Calculated properties

When Ag-for-Al substitution at the Σ5 (310)[001] symmetric tilt grain boundary in RuAl of CsCl type (Al substitutional site, 3.2 Å off the boundary plane, 1 solute/0.84 nm²) is calculated with r²SCAN (remark: not checked against measurements), the segregation energy relative to a substitutional site in bulk RuAl (negative = favorable segregation) is -0.22 eV.
When P substituting for Ru at the metastable form of the coincidence interface of RuAl(110) with O-terminated α-quartz SiO2(0001) (substitution at the most open Ru site, coverage one solute per 1.26 nm², 10 and 6 surface cells matched, relative rotation 0°, SiO₂ strained 1.1% and -1%) is calculated with r²SCAN (remark: not checked against measurements; an idealized interface, with no sites tried inside the SiO2; the partner has distorted; the clean interface may be only metastable; the host has moments that may be an artifact; the interface was relaxed in a higher electronic state), the segregation energy relative to a substitutional site in bulk RuAl (negative = favorable segregation) is -3.84 eV.
We ran r²SCAN on P substituting for Al at the coincidence interface of RuAl(110) with Ti-terminated TiN(111) (substituting on the most compressed Al site, one solute atom per 1.64 nm², matched at 13:21 surface cells, rotated by 11.3°, TiN strained by 1.7% and -1.2%) (remark: not checked against measurements; an idealized interface, with no sites tried inside the TiN) and found that its segregation energy relative to a substitutional site in bulk RuAl (negative = favorable segregation) is 0.40 eV.
When Al substituting for Ru at the RuAl(110)/Ta-terminated WC-type TaN(0001) coincidence interface (Γ = 1/1.51 nm⁻² (antisite atoms), 6:10 surface-cell registry, azimuthal rotation 24.7°, TaN strained 1.6% and -0.5%) is calculated with r²SCAN (remark: not checked against measurements; an idealized interface, with no sites tried inside the TaN), the segregation energy at the most stable site, relative to a substitutional site in bulk RuAl (negative = favorable segregation) is 0.09 eV.